Calculated properties

* amorphous Si$_2$N$_2$O network, reaction Si-O + HF → Si-F + H-O of one molecule with one Si-O bond, at one 1.64 Å bond picked as typical, with the attacked Si bonded to 1 O and 3 N, and the leaving O to 2 Si at an angle of 114° to the bond: transition-state theory on r2SCAN+rVV10 (remark: not checked against measurements; a learned potential made the glass; the attacked bond doesn't fully break; no tunnelling or back reaction) log10 of the pre-exponential factor in s⁻¹ at 900 °C, including the zero-point contribution 13.0
* hydrogenated amorphous silicon carbonitride (SiCN:H) with 39% H (modelled as Si36N22C28H54), reaction Si-N + H2S → Si-SH + H-N of one molecule with one Si-N bond, at one 1.77 Å bond picked for a low transition state, with the attacked Si bonded to 2 N and 2 C, and the leaving N to 1 H and 2 Si at angles of 116° and 118° to the bond: transition-state theory on r2SCAN+rVV10 (remark: not checked against measurements; the glass is a bond-switching model; the highest of 2 saddles; the attacked bond doesn't fully break; a higher saddle may lie on the way; no tunnelling or back reaction) log10 of the pre-exponential factor in s⁻¹ at 25 °C, including the zero-point contribution 10.7, decadic logarithm of the rate coefficient in s⁻¹ for a molecule in the site neighbouring the bond at 400 °C 7.1, decadic logarithm of the rate in s⁻¹, normalised per bond, with the dissolved molecules in equilibrium with 1 bar of gas at 400 °C 3.2, log10 of the pre-exponential factor in s⁻¹ at 400 °C, including the zero-point contribution 11.3, decadic logarithm of the rate coefficient in s⁻¹ for a molecule in the site neighbouring the bond at 900 °C 9.0, decadic logarithm of the rate in s⁻¹, normalised per bond, with the dissolved molecules in equilibrium with 1 bar of gas at 900 °C 4.2
* borophosphosilicate glass with three B and two P to 14 Si (modelled as Si28B6P4O75), reaction Si-O + H2O → Si-OH + H-O of one molecule with one Si-O bond, at one 1.64 Å bond picked as typical, with the attacked Si bonded to 4 O, and the leaving O to 2 Si at an angle of 128° to the bond: transition-state theory on r2SCAN+rVV10 (remark: not checked against measurements; the glass is a bond-switching model; a higher saddle may lie on the way; no tunnelling or back reaction) log10 of the pre-exponential factor in s⁻¹ at 25 °C, including the zero-point contribution 12.8, decadic logarithm of the rate coefficient in s⁻¹ for a molecule in the site neighbouring the bond at 400 °C -0.4, decadic logarithm of the rate in s⁻¹, normalised per bond, with the dissolved molecules in equilibrium with 1 bar of gas at 400 °C -4.1, log10 of the pre-exponential factor in s⁻¹ at 400 °C, including the zero-point contribution 12.1, decadic logarithm of the rate coefficient in s⁻¹ for a molecule in the site neighbouring the bond at 900 °C 4.7, decadic logarithm of the rate in s⁻¹, normalised per bond, with the dissolved molecules in equilibrium with 1 bar of gas at 900 °C -0.2
* boron-doped amorphous silica (4 B per 15 Si, Si$_{30}$B$_8$O$_{72}$ supercell), reaction Si-O + HF → Si-F + H-O of one molecule with one Si-O bond, at one 1.62 Å bond picked for a low transition state, with the attacked Si bonded to 4 O, and the leaving O to 2 Si at an angle of 130° to the bond: transition-state theory on r2SCAN+rVV10 (remark: not checked against measurements; the glass is a bond-switching model; the attacked bond doesn't fully break; no tunnelling or back reaction) log10 of the pre-exponential factor in s⁻¹ at 900 °C, including the zero-point contribution 12.6
* methyl-terminated OSG (SiCOH) with Me/Si ≈ 0.67 (Si$_{27}$C$_{18}$O$_{45}$H$_{54}$ cell), reaction Si-CH3 + NH3 → Si-NH2 + CH4 of one molecule with one Si-CH3 bond, at one 1.84 Å bond picked as typical, with the attacked Si bonded to 3 O and 1 C, and the leaving C to 3 H and 1 Si at angles of 109°, 110° and 113° to the bond: transition-state theory on r2SCAN+rVV10 (remark: not checked against measurements; the glass is a bond-switching model; no tunnelling or back reaction) log10 of the pre-exponential factor in s⁻¹ at 25 °C, including the zero-point contribution 13.3, decadic logarithm of the rate coefficient in s⁻¹ for a molecule in the site neighbouring the bond at 400 °C -6.8, decadic logarithm of the rate in s⁻¹, normalised per bond, with the dissolved molecules in equilibrium with 1 bar of gas at 400 °C -11.5, log10 of the pre-exponential factor in s⁻¹ at 400 °C, including the zero-point contribution 12.2, decadic logarithm of the rate coefficient in s⁻¹ for a molecule in the site neighbouring the bond at 900 °C 1.0, decadic logarithm of the rate in s⁻¹, normalised per bond, with the dissolved molecules in equilibrium with 1 bar of gas at 900 °C -4.2
* SiO$_2$ (amorphous, ordinary density, from bond switching), reaction Si-O + HF → Si-F + H-O of one molecule with one Si-O bond, at one 1.63 Å bond picked as typical, with the attacked Si bonded to 4 O, and the leaving O to 2 Si at an angle of 130° to the bond: transition-state theory on r2SCAN+rVV10 (remark: not checked against measurements; the glass is a bond-switching model; no tunnelling or back reaction) log10 of the pre-exponential factor in s⁻¹ at 900 °C, including the zero-point contribution 12.2
* organosilicate glass (SiCOH) with one methyl group to three Si (modelled as Si30C10O55H30), reaction Si-CH3 + NH3 → Si-NH2 + CH4 of one molecule with one Si-CH3 bond, at one 1.83 Å bond picked as typical, with the attacked Si bonded to 3 O and 1 C, and the leaving C to 3 H and 1 Si at angles of 110°, 111° and 111° to the bond: transition-state theory on r2SCAN+rVV10 (remark: not checked against measurements; the glass is a bond-switching model; no tunnelling or back reaction) log10 of the pre-exponential factor in s⁻¹ at 25 °C, including the zero-point contribution 12.7, decadic logarithm of the rate coefficient in s⁻¹ for a molecule in the site neighbouring the bond at 400 °C -7.0, decadic logarithm of the rate in s⁻¹, normalised per bond, with the dissolved molecules in equilibrium with 1 bar of gas at 400 °C -10.0, log10 of the pre-exponential factor in s⁻¹ at 400 °C, including the zero-point contribution 11.5, decadic logarithm of the rate coefficient in s⁻¹ for a molecule in the site neighbouring the bond at 900 °C 0.5, decadic logarithm of the rate in s⁻¹, normalised per bond, with the dissolved molecules in equilibrium with 1 bar of gas at 900 °C -3.3
* hydrogenated amorphous SiC with 42 atomic percent hydrogen (simulated as Si$_{40}$C$_{44}$H$_{60}$), reaction Si-H + H2O → Si-OH + H2 of one molecule with one Si-H bond, at one 1.48 Å bond picked as typical, with the attacked Si bonded to H at 1.48, C at 1.87, C at 1.89 and C at 1.90 Å, and the leaving H to 1 Si: transition-state theory on r2SCAN+rVV10 (remark: not checked against measurements; the glass is a bond-switching model; other bonds change too; no tunnelling or back reaction) log10 of the pre-exponential factor in s⁻¹ at 900 °C, including the zero-point contribution 11.5
* amorphous SiOCN network in which 11% of the atoms are hydrogen (simulation cell Si$_{40}$O$_{40}$N$_{18}$C$_{10}$H$_{14}$), reaction Si-N + HF → Si-F + H-N of one molecule with one Si-N bond, at one 1.73 Å bond picked for a low transition state, with the attacked Si bonded to 2 O, 1 N and 1 C, and the leaving N to 3 Si at angles of 107° and 135° to the bond: transition-state theory on r2SCAN+rVV10 (remark: not checked against measurements; the glass is a bond-switching model; the highest of 2 saddles; rough, as the saddle's unstable mode wasn't resolved; the attacked bond doesn't fully break; no tunnelling or back reaction) log10 of the pre-exponential factor in s⁻¹ at 900 °C, including the zero-point contribution 11.7
* organosilicate glass (SiCOH) with one methyl group to each Si (modelled as Si22C22O33H66), reaction Si-CH3 + NH3 → Si-NH2 + CH4 of one molecule with one Si-CH3 bond, at one 1.85 Å bond picked as typical, with the attacked Si bonded to 3 O and 1 C, and the leaving C to 3 H and 1 Si at angles of 110°, 111° and 112° to the bond: transition-state theory on r2SCAN+rVV10 (remark: not checked against measurements; the glass is a bond-switching model; no tunnelling or back reaction) log10 of the pre-exponential factor in s⁻¹ at 900 °C, including the zero-point contribution 13.6
* amorphous SiBCN network in which 8% of the atoms are hydrogen (simulation cell Si$_{28}$B$_{24}$N$_{54}$C$_8$H$_{10}$), reaction Si-C + H2 → Si-H + H-C of one molecule with one Si-C bond, at one 1.9 Å bond picked as typical, with the attacked Si bonded to 3 N and 1 C, and the leaving C to 2 B and 2 Si at angles of 99°, 107° and 119° to the bond: transition-state theory on r2SCAN+rVV10 (remark: not checked against measurements; the glass is a bond-switching model; other bonds change too; no tunnelling or back reaction) log10 of the pre-exponential factor in s⁻¹ at 25 °C, including the zero-point contribution 9.6, log10 of the pre-exponential factor in s⁻¹ at 400 °C, including the zero-point contribution 10.0, log10 of the pre-exponential factor in s⁻¹ at 900 °C, including the zero-point contribution 9.9
* amorphous Si$_{36}$F$_8$O$_{68}$ representing fluorosilicate glass (SiOF) with 7 at.% F, reaction Si-F + H2 → Si-H + HF of one molecule with one Si-F bond, at one 1.59 Å bond picked for a low transition state, with the attacked Si bonded to F at 1.59, O at 1.61, O at 1.61 and O at 1.61 Å, and the leaving F to 1 Si: transition-state theory on r2SCAN+rVV10 (remark: not checked against measurements; the glass is a bond-switching model; no tunnelling or back reaction) log10 of the pre-exponential factor in s⁻¹ at 25 °C, including the zero-point contribution 10.2, decadic logarithm of the rate coefficient in s⁻¹ for a molecule in the site neighbouring the bond at 400 °C -9.1, decadic logarithm of the rate in s⁻¹, normalised per bond, with the dissolved molecules in equilibrium with 1 bar of gas at 400 °C -12.3, log10 of the pre-exponential factor in s⁻¹ at 400 °C, including the zero-point contribution 10.3, decadic logarithm of the rate coefficient in s⁻¹ for a molecule in the site neighbouring the bond at 900 °C -1.0, decadic logarithm of the rate in s⁻¹, normalised per bond, with the dissolved molecules in equilibrium with 1 bar of gas at 900 °C -4.2
* a-SiOC (9 at.% C, H-free, Si$_{42}$C$_{10}$O$_{64}$ supercell), reaction Si-O + HF → Si-F + H-O of one molecule with one Si-O bond, at one 1.6 Å bond picked as typical, with the attacked Si bonded to 3 O and 1 C, and the leaving O to 2 Si at an angle of 131° to the bond: transition-state theory on r2SCAN+rVV10 (remark: not checked against measurements; the glass is a bond-switching model; the attacked bond doesn't fully break; a higher saddle may lie on the way; no tunnelling or back reaction) log10 of the pre-exponential factor in s⁻¹ at 900 °C, including the zero-point contribution 11.3
* phosphosilicate glass with one P to eight Si (modelled as Si32P4O74), reaction P=O + HF → P(F)-OH of one molecule with one P=O bond, at one 1.45 Å bond picked for a low product, with the attacked P bonded to 4 O, and the double bond's O to 1 P: transition-state theory on r2SCAN+rVV10 (remark: not checked against measurements; the glass is a bond-switching model; no tunnelling or back reaction) log10 of the pre-exponential factor in s⁻¹ at 25 °C, including the zero-point contribution 12.9, decadic logarithm of the rate coefficient in s⁻¹ for a molecule in the site neighbouring the bond at 400 °C 5.0, decadic logarithm of the rate in s⁻¹, normalised per bond, with the dissolved molecules in equilibrium with 1 bar of gas at 400 °C 3.2, log10 of the pre-exponential factor in s⁻¹ at 400 °C, including the zero-point contribution 12.6, decadic logarithm of the rate coefficient in s⁻¹ for a molecule in the site neighbouring the bond at 900 °C 8.1, decadic logarithm of the rate in s⁻¹, normalised per bond, with the dissolved molecules in equilibrium with 1 bar of gas at 900 °C 4.2
* amorphous TiO$_2$ network, reaction Ti-O + H2 → Ti-H + H-O of one molecule with one Ti-O bond, at one 1.92 Å bond picked as typical, with the attacked Ti bonded to 6 O, and the leaving O to 3 Ti at angles of 97° and 155° to the bond: transition-state theory on r2SCAN+rVV10 (remark: not checked against measurements; a learned potential made the glass; other bonds change too; reducing the cations instead may be far more favourable; the attacked bond doesn't fully break; no tunnelling or back reaction) log10 of the pre-exponential factor in s⁻¹ at 25 °C, including the zero-point contribution 12.3, log10 of the pre-exponential factor in s⁻¹ at 400 °C, including the zero-point contribution 12.6, log10 of the pre-exponential factor in s⁻¹ at 900 °C, including the zero-point contribution 12.6
* Si-rich a-SiN:H with 13 at.% H (Si$_{52}$N$_{56}$H$_{16}$ model), reaction Si-N + H2O → Si-OH + H-N of one molecule with one Si-N bond, at one 1.78 Å bond picked for a low transition state, with the attacked Si bonded to 3 N and 1 Si, and the leaving N to 3 Si at angles of 103° and 113° to the bond: transition-state theory on r2SCAN+rVV10 (remark: not checked against measurements; the glass is a bond-switching model; no tunnelling or back reaction) log10 of the pre-exponential factor in s⁻¹ at 25 °C, including the zero-point contribution 14.8, decadic logarithm of the rate coefficient in s⁻¹ for a molecule in the site neighbouring the bond at 400 °C 10.6, decadic logarithm of the rate in s⁻¹, normalised per bond, with the dissolved molecules in equilibrium with 1 bar of gas at 400 °C 6.7, log10 of the pre-exponential factor in s⁻¹ at 400 °C, including the zero-point contribution 13.8, decadic logarithm of the rate coefficient in s⁻¹ for a molecule in the site neighbouring the bond at 900 °C 11.7, decadic logarithm of the rate in s⁻¹, normalised per bond, with the dissolved molecules in equilibrium with 1 bar of gas at 900 °C 6.1
* amorphous Al2O3, reaction Al-O + NH3 → Al-NH2 + H-O of one molecule with one Al-O bond, at one 1.83 Å bond picked for a low transition state, with the attacked Al bonded to 5 O, and the leaving O to 3 Al at angles of 118° and 148° to the bond: transition-state theory on r2SCAN+rVV10 (remark: not checked against measurements; a learned potential made the glass; other bonds change too; no tunnelling or back reaction) log10 of the pre-exponential factor in s⁻¹ at 25 °C, including the zero-point contribution 14.5, log10 of the pre-exponential factor in s⁻¹ at 400 °C, including the zero-point contribution 13.7, log10 of the pre-exponential factor in s⁻¹ at 900 °C, including the zero-point contribution 13.5
* hydrogenated amorphous silicon, with 10% H (modelled as H12Si108), reaction Si-Si + HF → Si-F + H-Si of one molecule with one Si-Si bond, at one 2.37 Å bond picked as typical, with the attacked Si bonded to 4 Si, and the leaving Si to 4 Si at angles of 90°, 96° and 116° to the bond: transition-state theory on r2SCAN+rVV10 (remark: not checked against measurements; a learned potential made the glass; the highest of 2 saddles; no tunnelling or back reaction) log10 of the pre-exponential factor in s⁻¹ at 25 °C, including the zero-point contribution 14.8, decadic logarithm of the rate coefficient in s⁻¹ for a molecule in the site neighbouring the bond at 400 °C 11.3, log10 of the pre-exponential factor in s⁻¹ at 400 °C, including the zero-point contribution 13.9, decadic logarithm of the rate coefficient in s⁻¹ for a molecule in the site neighbouring the bond at 900 °C 12.2, log10 of the pre-exponential factor in s⁻¹ at 900 °C, including the zero-point contribution 13.6
* amorphous InGaZnO$_4$ network, reaction Ga-O + H2 → Ga-H + H-O of one molecule with one Ga-O bond, at one 1.84 Å bond picked for a low product, with the attacked Ga bonded to 4 O, and the leaving O to 2 Ga and 1 Zn at angles of 89° and 96° to the bond: transition-state theory on r2SCAN+rVV10 (remark: not checked against measurements; a learned potential made the glass; reducing the cations instead may be far more favourable; leaves out any barrier to the bond's final parting; no tunnelling or back reaction) log10 of the pre-exponential factor in s⁻¹ at 25 °C, including the zero-point contribution 14.6, log10 of the pre-exponential factor in s⁻¹ at 400 °C, including the zero-point contribution 13.8, log10 of the pre-exponential factor in s⁻¹ at 900 °C, including the zero-point contribution 13.5
* amorphous MgSiO$_3$ network, reaction Si-O + H2O → Si-OH + H-O of one molecule with one Si-O bond, at one 1.71 Å bond picked for a low product, with the attacked Si bonded to 4 O, and the leaving O to 2 Si and 1 Mg at angles of 112° and 112° to the bond: transition-state theory on r2SCAN+rVV10 (remark: not checked against measurements; a learned potential made the glass; other bonds change too; includes the molecule's move from another atom, where it may react more easily; no tunnelling or back reaction) log10 of the pre-exponential factor in s⁻¹ at 25 °C, including the zero-point contribution 14.5, log10 of the pre-exponential factor in s⁻¹ at 400 °C, including the zero-point contribution 13.9, log10 of the pre-exponential factor in s⁻¹ at 900 °C, including the zero-point contribution 13.7
* a-SiO$_2$ with OH:Si = 1:6 (Si$_{36}$O$_{75}$H$_6$ cell), reaction Si-O + H2O → Si-OH + H-O of one molecule with one Si-O bond, at one 1.64 Å bond picked for a low transition state, with the attacked Si bonded to 4 O, and the leaving O to 2 Si at an angle of 120° to the bond: transition-state theory on r2SCAN+rVV10 (remark: not checked against measurements; the glass is a bond-switching model; no tunnelling or back reaction) log10 of the pre-exponential factor in s⁻¹ at 25 °C, including the zero-point contribution 13.4, decadic logarithm of the rate coefficient in s⁻¹ for a molecule in the site neighbouring the bond at 400 °C 5.7, decadic logarithm of the rate in s⁻¹, normalised per bond, with the dissolved molecules in equilibrium with 1 bar of gas at 400 °C 2.7, log10 of the pre-exponential factor in s⁻¹ at 400 °C, including the zero-point contribution 12.4, decadic logarithm of the rate coefficient in s⁻¹ for a molecule in the site neighbouring the bond at 900 °C 8.2, decadic logarithm of the rate in s⁻¹, normalised per bond, with the dissolved molecules in equilibrium with 1 bar of gas at 900 °C 3.8
* organosilicate glass (SiCOH) with CH2 as a quarter of its bridges (modelled as Si32C16O48H32), reaction Si-C + HF → Si-F + H-C of one molecule with one Si-C bond, at one 1.86 Å bond picked as typical, with the attacked Si bonded to 2 O and 2 C, and the leaving C to 2 H and 2 Si at angles of 108°, 110° and 118° to the bond: transition-state theory on r2SCAN+rVV10 (remark: not checked against measurements; the glass is a bond-switching model; no tunnelling or back reaction) log10 of the pre-exponential factor in s⁻¹ at 900 °C, including the zero-point contribution 12.5
* amorphous ZrSiO$_4$ network, reaction Si-O + H2O → Si-OH + H-O of one molecule with one Si-O bond, at one 1.62 Å bond picked for a low product, with the attacked Si bonded to 4 O, and the leaving O to 1 Si and 2 Zr at angles of 90° and 171° to the bond: transition-state theory on r2SCAN+rVV10 (remark: not checked against measurements; a learned potential made the glass; other bonds change too; includes the molecule's move from another atom, where it may react more easily; the attacked bond doesn't fully break; a higher saddle may lie on the way; no tunnelling or back reaction) log10 of the pre-exponential factor in s⁻¹ at 25 °C, including the zero-point contribution 13.6, log10 of the pre-exponential factor in s⁻¹ at 400 °C, including the zero-point contribution 13.3, log10 of the pre-exponential factor in s⁻¹ at 900 °C, including the zero-point contribution 13.2
* amorphous ZrO$_2$ network, reaction Zr-O + H2O → Zr-OH + H-O of one molecule with one Zr-O bond, at one 2.05 Å bond picked as typical, with the attacked Zr bonded to 7 O, and the leaving O to 3 Zr at angles of 98° and 140° to the bond: transition-state theory on r2SCAN+rVV10 (remark: not checked against measurements; a learned potential made the glass; other bonds change too; the attacked bond doesn't fully break; no tunnelling or back reaction) log10 of the pre-exponential factor in s⁻¹ at 25 °C, including the zero-point contribution 14.1, log10 of the pre-exponential factor in s⁻¹ at 400 °C, including the zero-point contribution 13.6, log10 of the pre-exponential factor in s⁻¹ at 900 °C, including the zero-point contribution 13.5